Within DFT (r2SCAN), ZrTaPt intermetallic [P4/nmm, no. 129] is found to have a density ρ of 13.59 g/cc, a mean nearest-neighbor separation of 2.821 Å, a cell length a of 3.195 Å, a c lattice constant of 11.18 Å and a mean distance d_avg of the 14 nearest atoms from the Ta site of 2.998 Å.
Within DFT (r2SCAN), GdSiO [C2/m] is found to have a net magnetization of 0.0 μ_B/atom.
Within DFT (PBEsol), Mo3Rh2Cu3 intermetallic [Amm2, no. 38] is found to have a cell length a of 4.258 Å, a b lattice parameter of 5.484 Å, a c lattice constant of 9.307 Å, a density ρ of 10.46 g/cc and a mean nearest-neighbor separation of 2.601 Å.
Within TASK, AlGaSTe2 [Cc, no. 9] is found to have a me* of 0.42 m_0.